r²SCAN+rVV10 predicts that tricarbonyl(trimethylenemethane)ruthenium adsorbed on a full inhibitor layer of (tert-butyl)(dimethylamino)dimethylsilane (bound by SiMe2(tBu)(NMe2) → SiC8H20N* + ½ H2; 1.9 per nm²) on clean Ru(0001) surface (1.57 nm² supercell) (remark: it binds more strongly between the inhibitors) has a closest O···H contact, O of the molecule to H of an inhibitor of 2.59 Å, a precursor Ru height above the top non-hydrogen atom of the undisturbed layer of 1.4 Å and an adsorbate net charge from Bader analysis of -0.01 e.